DFT results

CaZrV$_2$O$_8$ [I$\bar{4}$m2] / PBEsol / formation enthalpy -2.89 eV atom⁻¹
KZn2AlO4 [I-42m] / EV93 / orientationally averaged electronic relative permittivity ε$_r$,∞ 3.533 / orientationally averaged refractive index in the long-wavelength limit 1.880 / double refraction (n$_e$ − n$_o$) -0.086
In$_4$B$_2$N$_4$AsP [Cm] / PET-OMat-S (machine-learned potential) / lowest zone-centre optic mode frequency (negative when imaginary) 76.65 cm^-1
Cd$_2$HgSe$_3$ [Cmc2$_1$] / PET-OMAD-S (machine-learned potential) / directionally averaged lattice thermal conductivity κ$_L$ at 300 K 1.102 W m-1 K-1 / isotropic average of the lattice thermal conductivity tensor at 300 K in the absence of isotopic disorder 1.107 W m-1 K-1
BeHF [I2$_1$2$_1$2$_1$] / r2SCAN (remark: doubtful: two programs disagree under PBEsol) / lattice parameter a 4.059 Å
Sr$_2$HgF$_6$ [Immm] / SevenNet-0 (machine-learned potential) / formation enthalpy -3.06 eV atom⁻¹
V6AlGa [Pm-3], on the lattice of V6AlSn / WC / DOS within ~0.2 eV of E$_F$ 1.659 states/eV per atom / near-E$_F$ spin polarization -11.02 % / maximum site-projected spin moment 0.442 Bohr magnetons
GaCuO2 [C2/m] / HSE06 / ρ 6.211 g/cm3 / average nearest-neighbor distance 1.893 Å / mean Ga–neighbor distance (6 nearest neighbors) 1.994 Å; vs lab value: GaCuO2 (R-3m): density 6.034 g/cm³ (X-ray)
Sr$_2$AgO$_4$ [I4/mmm] / PBEsol / DOS within ~0.2 eV of E$_F$ 0.115 states/eV per atom / Voigt–Reuss–Hill shear modulus 58.57 GPa / VRH Young's modulus 150.3 GPa / elastic tensor component C$_{11}$ 222.7 GPa / elastic tensor component C$_{12}$ 48.16 GPa / elastic tensor component C$_{13}$ 63.76 GPa
LiSrP [P4/nmm] / LDA / theoretical E$_g$ (direct) 0.774 eV
KNa$_2$CaH$_5$ [Immm] / TASK / electron effective mass 0.78 m₀
Zr$_2$Al$_3$ [Fdd2] / r2SCAN+D3(BJ)+SOC / V/N 18.3 Å³ per atom
NaZnTeH [R$\bar{3}$m] / HSE06 / theoretical E$_g$ (direct) 3.233 eV
BaSrPdGa [R3m], at 4 GPa / HSE06 / DOS within ~0.2 eV of E$_F$ 0.805 states/eV per atom / average band velocity magnitude at E$_F$ 3.832 10⁵ m/s
Zr$_3$TiAu$_4$Al$_4$ [C2/m] / r2SCAN / V/N 17.9 Å³ per atom
zinc germanium diphosphide [C222] / AFQMC / E$_{coh}$ 3.323 eV atom⁻¹